* a-HfO2 (6.7 OH/nm²), MoCl5 adsorbed on a full inhibitor layer of bis(dimethylamino)dimethylsilane (bound by SiMe2(NMe2)2 + H* → SiC4H12N* + C2H7N; 1.7 per nm²), 1.19 nm² cell: rev-vdW-DF2//r2SCAN+rVV10 (remark: not checked against measurements; one patch of a glass that a learned potential made) E_ads of the molecule (negative = bound) -0.58 eV
* wurtzite AlN [P63mc], N on Al's site, net spin 0 μB at charge 0 and 1 μB at charge -1, in a metastable form at charge -1: HSE06 + one-dimensional multiphonon theory (remark: a lower electronic state was found; such values missed their lab check badly, and real capture can be far faster) direct multiphonon-emission cross section for conduction-band electron capture at room temperature, q = 0 3.7e-14 cm², direct multiphonon-emission cross section for conduction-band electron capture at 150 K, q = 0 5.2e-14 cm², direct multiphonon-emission cross section for conduction-band electron capture at 450 K, q = 0 2.9e-14 cm², electron capture coefficient Cn at room temperature by direct multiphonon capture, initial charge state 0 7.8e-07 cm³/s, thermal activation energy of σn near 300 K, electron capture at q = 0 -0.01 eV
* diamond cubic Si [Fd-3m], Te on Si's site next to interstitial N, charge +1, Cs symmetry, local vibrational mode: the highest of 3: r²SCAN harmonic vibrational frequency 1039 cm^-1, harmonic wavenumber for a supercell of 64 lattice sites with single-k-point sampling 1046 cm^-1, localised-mode wavenumber in the harmonic approximation for ¹⁵N rather than ¹⁴N on the defect's N site 1011 cm^-1
* amorphous indium gallium oxide with an atomic In:Ga ratio of 1:2, Ga atom (bonded to 4 O; 3.97 Å from the defect) at an O vacancy (charge +2; the missing O was bonded to 4 Ga; nearest metals Ga at 2.1 Å, Ga at 2.1 Å, Ga at 2.1 Å, Ga at 2.2 Å and Ga at 3.3 Å): HSE06 on r2SCAN geometries (remark: such values missed their lab check; a learned potential made the glass) ⁷¹Ga NMR quadrupolar coupling parameter C_Q -12.5 MHz